We ran r2SCAN+U on CoPbLiO₄ [#74] and found that its formation enthalpy is -1.37 eV atom⁻¹.
When TaTiSi [#69] is calculated with r2SCAN, the mean energy for a set of vacant lattice sites is 3.01 eV.
When the point defect Clᵢ in ordered Hf₀.₅Ti₀.₅O₂ [#18] is calculated with r2SCAN, against HSE06's band edges, the donor transition level below the conduction band minimum is 1.94 eV, the acceptor level above the VBM is 2.40 eV and the min(E_T − E_V, E_C − E_T) for the deepest defect level is 1.94 eV.
We ran G0W0 from r2SCAN on Ba₂SeO₅ [#107] and found that its calculated E_g^QP (G₀W₀) is 4.68 eV.
We ran r2SCAN, against HSE06's band edges on Tl on Mg's site in rock-salt MgSe [Fm-3m] and found that its donor transition level below the conduction band minimum is 1.51 eV, its acceptor level above the VBM is 1.33 eV and its min(E_T − E_V, E_C − E_T) for the deepest defect level is 1.33 eV.
When Ba₇Zn₈HfC₈O₂₄F₁₆ [#1] is calculated with r2SCAN, the formation enthalpy is -2.49 eV atom⁻¹.
When interstitial S in B20 CoSi [P213] is calculated with r2SCAN (remark: with the framework broken), the E_bind (single S interstitial) is -6.61 eV.
We ran r2SCAN+U on HoFeO₃ (holmium orthoferrite) [#62] and found that its ρ_calc is 8.01 g/cm3 and its E_hull (compound itself excluded from the hull) is -16 meV/atom. Experiment gives it a density of 7.956 g/cm³ (single crystal, X-ray density, X-ray diffraction).
When interstitial Ag in orthorhombic CaZrO3 [Pnma] is calculated with the study of a defect (r2SCAN, against HSE06's band edges), the defect formation energy (DFE) with E_F at the center of the band gap, under defect-favoring growth conditions is 4.25 eV and the interstitial formation energy at mid-gap (elemental reference) is 4.25 eV.
When NbPSe [Immm] is calculated with r2SCAN, the elongation of the equilibrium crystal habit is 1.31, the ECS flatness is 1.93, the percentage of total facet area from the dominant form in the equilibrium morphology is 69 %, the mean surface energy of the equilibrium morphology is 0.53 J m⁻², the formation energy at a particle size of 5 nm is -0.740 eV atom⁻¹ and the Wadell sphericity of the Wulff polyhedron is 0.77.
We ran r2SCAN on Mn2Zn5 [C2/c] and found that its formation enthalpy is -0.06 eV atom⁻¹.
We ran r2SCAN+rVV10 on Mn₁₅Sr₈LiSb₁₆ [#8] and found that its largest atomic magnetic moment is 4.26 μ_B, its volume magnetization μ_0M is 0.05 T, its abs(P(E_F)) is 5 % and its lowest energy among non-FM spin configurations, referenced to FM is -196 meV per magnetic atom.
We ran HSE06 on monazite-type strontium selenate and found that its formation enthalpy is -1.74 eV atom⁻¹. Experiment gives it a formation enthalpy of -1143 kJ/mol (298 K).
When the (10-11) surface of PbGeO3 [R-3] is calculated with r2SCAN, the ionization energy is 6.03 eV.
When Zr₃ScN [#31] is calculated with r2SCAN, the elongation of the equilibrium crystal habit is 1.05, the ECS flatness is 1.148, the percentage of total facet area from the dominant form in the equilibrium morphology is 38 %, the mean surface energy of the equilibrium morphology is 1.72 J m⁻², the formation energy at a particle size of 5 nm is -0.549 eV atom⁻¹ and the Wadell sphericity of the Wulff polyhedron is 0.95.
We ran r2SCAN on MgS₂O₇ (magnesium pyrosulfate) [#2] and found that its ρ_calc is 2.46 g/cm3, its E_hull (compound itself excluded from the hull) is -72 meV/atom and its cohesive energy (E_coh) is 4.54 eV atom⁻¹.